Calculated properties

With r2SCAN, we obtain for the (105) surface of orthorhombic Hf2LiN3 [Immm] a surface energy of 1.55 J/m2. Calculations on the (01-12) surface of AgSn4Se8 [R-3m] with RPBE yield a surface energy of 0.14 J/m2. With r2SCAN, we obtain for the (211) surface of AgGaTe2 [I-42d] a surface energy of 0.37 J/m2. Calculations on the (001) surface of tetragonal Co5Fe11 [P4/mmm] with r2SCAN yield a surface energy of 2.88 J/m2.